## GaInPd2 (P63/mmc, hexagonal), Cd_In defect, 1 in 8
r2SCAN results
remark: doubtful
substitution energy: 0.4 eV

## Al3Ga2InSb6 (Cm, monoclinic), Si_Ga defect (site 2 of 2), 1 in 6
BLYP results
remark: doubtful: it includes the strain energy of another functional's geometry
substitution energy: 1.0 eV